Computed values

Task: estimate the r2SCAN result for trigonal ordered YAuGe₀.₅Si₀.₅ (No. 156).
Answer: states at the Fermi level per eV per atom of its element (Y 4d) 0.50, states at the Fermi level per eV per atom of its element (Au 5d) 0.045, states at the Fermi level per eV per atom of its element (Ge 4s) 0.011, states at the Fermi level per eV per atom of its element (Ge 4p) 0.099 and states at the Fermi level per eV per atom of its element (Si 3p) 0.16

Task: estimate the r2SCAN+U result for rhombohedral zirconium vanadium fluoride Zr₃VF₁₅ (No. 167).
Answer: shear modulus 60.4 GPa, Young's modulus 153 GPa, Poisson ratio 0.26, density 4.44 g/cm³, hydrostatic bulk modulus 107 GPa and universal anisotropy index 2.1

Task: estimate the r2SCAN result for orthorhombic Cu-Ga compound Cu₁₁Ga (No. 65).
Answer: width of hyperbolic range 0.00 eV and mean interband ε2 from 800 to 2500 nm 17

Q: What does r2SCAN give for Y4Ni3Ir (Pmm2)?
A: The colour CIELAB (L*) is 81, the colour CIELAB (a*) is 1, the colour CIELAB (b*) is 2 and the colour CIELAB (C*) is 2.

Task: estimate the r2SCAN result for orthorhombic Ti-Nb-Zn compound Ti₄NbZn₃ (No. 47).
Answer: elastic constant (C44) 93.6 GPa, elastic constant (C55) 54.4 GPa and elastic constant (C66) 85.6 GPa

Q: What does r2SCAN give for orthorhombic ZrO₆S (No. 62)?
A: The nearest neighbours (S–O) is 1.46 Å, the nearest neighbours (O–O) is 1.50 Å and the nearest neighbours (Zr–O) is 2.12 Å.

Task: estimate the r2SCAN result for trigonal ordered Hf₀.₅Zr₁.₅CSe (No. 156).
Answer: interband ε2 (3 eV) 7.8 and interband ε2 (5 eV) 11

Task: estimate the r2SCAN result for orthorhombic nickel gallium germanide Ni₄GaGe₃ (No. 26).
Answer: unscreened plasma energy of free electrons 4.56 eV, least unscreened plasma energy over polarisations 2.96 eV, lowest plasmon 17.82 eV, plasmonic quality −ε1/ε2 at 633 nm 0.08, sunlight absorbed by an opaque piece 41 % and daylight through a 10 nm film 28 %

Task: estimate the r2SCAN result for monoclinic lanthanum indium rhodium oxide La₂InRhO₆ (No. 14).
Answer: distance to the next valence band 0.00 eV

Q: What does r2SCAN+rVV10 give for orthorhombic Cs-K-Sc-Bi compound Cs₂KScBi₂ (No. 72)?
A: The mean Bader basin volume (Cs) is 45.7 Å³, the mean Bader basin volume (K) is 23.5 Å³, the mean Bader basin volume (Sc) is 15.1 Å³ and the mean Bader basin volume (Bi) is 65.6 Å³.

Task: estimate the r2SCAN+rVV10 result for trigonal potassium thallium protactinium chloride KTlPaCl₆ (No. 163).
Answer: energy above hull 33 meV/atom, cohesive energy 4.06 eV/atom, density 3.73 g/cm³ and formation energy with spin-orbit coupling -2.038 eV/atom

Task: estimate the r2SCAN result for MgPt4Zn3 (I4/mmm).
Answer: shear modulus 71.0 GPa, Young's modulus 188 GPa, Poisson ratio 0.33, density 14.4 g/cm³, hydrostatic bulk modulus 179 GPa and universal anisotropy index 0.76